{"compound": "cubic yttrium oxide", "system": "substitutional Al impurity at the Y site paired with a substitutional Hf impurity at the Y site, charge -1, C1 symmetry", "method": "HSE06 at r²SCAN's lattice", "average Al–O bond length over 2 bonds to the defect Al [angstrom]": 1.776}